Calculations on BiPo₂Te₃ in Cmcm, No. 63 with r2SCAN, intrinsic part, bands filled at 300 K yield a spin Hall conductivity in r2SCAN of 356 ħ/e S/cm and a spin Hall conductivity in r2SCAN with the spin along its own flow of 271 ħ/e S/cm.
Calculations on Ir₂B in P6₃/mmc, No. 194 with r2SCAN, intrinsic part, bands filled at 300 K yield a spin Hall conductivity in r2SCAN of 64 ħ/e S/cm and a spin Hall conductivity in r2SCAN with the spin along its own flow of 423 ħ/e S/cm.
With r2SCAN, intrinsic part, bands filled at 300 K, we obtain for Pd₄Au₆Po₄Te₇ in P3̄m1, No. 164 a spin Hall conductivity in r2SCAN of 924 ħ/e S/cm and a spin Hall conductivity in r2SCAN with the spin along its own flow of 125 ħ/e S/cm.
Calculations on VW in Cmmm, No. 65 with r2SCAN, intrinsic part, bands filled at 300 K yield a spin Hall conductivity in r2SCAN of -336 ħ/e S/cm and a spin Hall conductivity in r2SCAN with the spin along its own flow of 165 ħ/e S/cm.